DFT results

| crystal | case | functional | remark | result |
|---|---|---|---|---|
| an O vacancy near the interface of amorphous HfO2 on amorphous In2O3 | 0.0 Å into the amorphous HfO2 from interface 1, total charge +1, reaction: H in the O vacancy → the vacancy + H on a nearby anion | r2SCAN + transition-state theory with a kT/h prefactor | one path at one site in one model; may include a change elsewhere in the stack; more than one step, with one saddle converged; not checked against measurements | decadic logarithm of the forward rate constant in 1/s, corrected for zero-point energy, at 125 °C -13.4; decadic logarithm of the forward rate constant in 1/s, corrected for zero-point energy, at 400 °C -2.4 |
| Ga dangling bond with two As and one O back-bond near the Al$_2$O$_3$/Ga-terminated GaAs(001) interface | 0.5 Å into the GaAs from interface 2, the lower cation-terminated (001) face of GaAs against Al2O3, total charge +1, reaction: Ga-H + H on an anion → bare Ga + H2 | HISS + transition-state theory with a kT/h prefactor | one path at one site in one model; not checked against measurements | decadic logarithm of the forward rate constant in 1/s, corrected for zero-point energy, at 125 °C 1.6; decadic logarithm of the forward rate constant in 1/s, corrected for zero-point energy, at 400 °C 6.4; log10 k$_r$ (s⁻¹, ZPE-corrected, T = 125 °C) 9.8; log10 k$_r$ (s⁻¹, ZPE-corrected, T = 400 °C) 11.3 |
| Si DB (back bonds: 2 Ge, 1 O) near the HfO$_2$/SiO$_2$/Si$_{0.75}$Ge$_{0.25}$(001) interface (Si$_{0.75}$Ge$_{0.25}$ pseudomorphic to Si) | 0.4 Å into the Si0.75Ge0.25 from interface 4, the lower (001) face of Si0.75Ge0.25 against SiO2, total charge 0, reaction: Si-H + H′2 → Si-H′ + HH′ | HISS + transition-state theory with a kT/h prefactor | one path at one site in one model; the reactants have a lower arrangement; the same calculation in HSE06 missed its lab check | decadic logarithm of the forward rate constant in 1/s, corrected for zero-point energy, at 125 °C -9.9; decadic logarithm of the forward rate constant in 1/s, corrected for zero-point energy, at 400 °C -0.4 |
| an O vacancy near the interface of amorphous Al2O3 on amorphous InGaZnO4 | 0.6 Å into the amorphous Al2O3 from interface 1, total charge +1, reaction: H in the O vacancy → the vacancy + H on a nearby anion | HISS + transition-state theory with a kT/h prefactor | one path at one site in one model; may include a change elsewhere in the stack; not checked against measurements | decadic logarithm of the forward rate constant in 1/s, corrected for zero-point energy, at 125 °C -6.3; decadic logarithm of the forward rate constant in 1/s, corrected for zero-point energy, at 400 °C 1.8 |
| As_2O≡Ga• defect near the interface of Al$_2$O$_3$ on cation-ended In$_{0.5}$Ga$_{0.5}$As(001) | 0.5 Å into the In0.5Ga0.5As from interface 1, the upper cation-terminated (001) face of In0.5Ga0.5As against Al2O3, total charge 0, reaction: Ga• + H2O → Ga-OH + H | RPBE + transition-state theory with a kT/h prefactor | one path at one site in one model; the released atom ends up bonded, not free; the reactants have a lower arrangement; not checked against measurements | decadic logarithm of the forward rate constant in 1/s, corrected for zero-point energy, at 125 °C 3.0; decadic logarithm of the forward rate constant in 1/s, corrected for zero-point energy, at 400 °C 7.3 |
| dangling bond of N3≡Ga• type near the SiO$_2$ interface with both polar faces of GaN | 0.7 Å into the GaN from interface 1, the Ga face, (0001), of GaN against SiO2, total charge 0, reaction: among the atoms of Ga• + HF, a step that breaks N-Ga, Ga-F and O-H and forms Ga-H, Ga-F and Ga-O | LC-ωPBE + transition-state theory with a kT/h prefactor | one path at one site in one model; a more direct path may be much lower; more than one step, with one saddle converged; not checked against measurements | decadic logarithm of the forward rate constant in 1/s, corrected for zero-point energy, at 125 °C -9.3; decadic logarithm of the forward rate constant in 1/s, corrected for zero-point energy, at 400 °C 0.0; log10 k$_r$ (s⁻¹, ZPE-corrected, T = 125 °C) 5.7; log10 k$_r$ (s⁻¹, ZPE-corrected, T = 400 °C) 8.9 |
| a regular Zr-O bond near the interface of amorphous ZrO2 on amorphous SiO2 | 2.1 Å into the amorphous ZrO2 from interface 1, total charge 0, reaction: Zr-O + H2 → Zr-H + H-O | RPBE + transition-state theory with a kT/h prefactor | one path at one site in one model; not checked against measurements | decadic logarithm of the forward rate constant in 1/s, corrected for zero-point energy, at 125 °C -16.9; decadic logarithm of the forward rate constant in 1/s, corrected for zero-point energy, at 400 °C -4.5; log10 k$_r$ (s⁻¹, ZPE-corrected, T = 125 °C) 10.2; log10 k$_r$ (s⁻¹, ZPE-corrected, T = 400 °C) 11.5 |
| an O vacancy near the interface of HfO2/SiO2 on Si(001) | 1.6 Å into the amorphous HfO2 from interface 2, the first interface of SiO2 with HfO2, total charge +1, reaction: H in the O vacancy → the vacancy + H on a nearby anion | HISS + transition-state theory with a kT/h prefactor | one path at one site in one model; not checked against measurements | decadic logarithm of the forward rate constant in 1/s, corrected for zero-point energy, at 125 °C -25.7; decadic logarithm of the forward rate constant in 1/s, corrected for zero-point energy, at 400 °C -9.7; log10 k$_r$ (s⁻¹, ZPE-corrected, T = 125 °C) 4.5; log10 k$_r$ (s⁻¹, ZPE-corrected, T = 400 °C) 8.2 |